First-principles data

| Crystal | Space group | Method | Remark | Result |
|---|---|---|---|---|
| rhombohedral SrPdH$_6$ | R$\bar{3}$m | TASK | - | hole eff. mass (directional harmonic avg.) 0.474 m_e |
| monoclinic Bi$_3$SbSSeTe$_4$ | Cm | mTASK | - | hole eff. mass (directional harmonic avg.) 0.365 m_e |
| Sn6SSeTe4 | P3m1, no. 156 | rVV10 | doubtful: the gap is so narrow that the bands may be inverted | hole eff. mass (directional harmonic avg.) 0.152 m_e |
| LiMnBr4 | I-4 | AM05 | doubtful | hole eff. mass (directional harmonic avg.) 2.649 m_e |
| tetragonal Ca$_4$GeS$_5$ | I4 | r²SCAN | - | hole eff. mass (directional harmonic avg.) 0.795 m_e |
| monoclinic Cd$_2$Zn$_4$S$_2$TeSe$_3$ | C2 | PBEsol | - | hole eff. mass (directional harmonic avg.) 0.218 m_e; shear modulus (VRH average) 23.63 GPa; VRH-averaged elastic modulus E 62.76 GPa; Poisson's ratio (Voigt–Reuss–Hill average) 0.328; polycrystalline longitudinal sound velocity 4.179 km/s |
| tetragonal CsRbHgO$_2$ | I4mm | TASK | doubtful | hole eff. mass (directional harmonic avg.) 2.308 m_e |
| tetragonal Al$_4$NP$_3$ | P$\bar{4}$m2 | PBEsol+D3 | - | hole eff. mass (directional harmonic avg.) 0.366 m_e |